Compound; Space group; Case; Method; Remark; Calculated minimum direct band gap [eV]
Ta2ZrMgO8; Cm, monoclinic; lattice parameters set to CdZrTa2O8 values; DFT (PBE); -; 3.680
ZrHfS2Se2; P-3m1, trigonal; -; HSEsol; -; 1.683
In2Te5; I4/m, tetragonal; -; DFT (PBEsol); -; 0.822
SnWO5; Pm; -; GW (G0W0@PBE); -; 2.241
Na6Te2O8FCl; Fm-3m, cubic; -; hybrid DFT (HSE06); -; 4.785
ordered Hf0.75Ti0.25O2; P-43m, cubic; -; PBE0; -; 5.941
MgZn5O6; P31m; +1% biaxial strain in the (10-10) plane; PBE0@PBE; -; 3.533
Al3ScC3; P63/mmc, hexagonal; (0001)-plane biaxial strain: +2.25%; BLYP; doubtful: the gap is so narrow that the bands may be crossed or inverted; 1.573
ordered Sn0.2Ge0.4Si0.4; Cm, monoclinic; (001)-plane biaxial strain: +1%; DFT (PBE); -; 0.501
Ge2SiN4; R3m; +1.5% biaxial strain in the (0001) plane, other dimensions held; PBE0@PBE; -; 3.678
Au4Li12SO11; Amm2, orthorhombic; +1.5% uniaxial strain parallel to [010]; PBE0@PBE; -; 3.655
Ti2HfSiO8; Pm, monoclinic; ε = +3% along [010], all other strain components zero; GLLB-SC; -; 3.749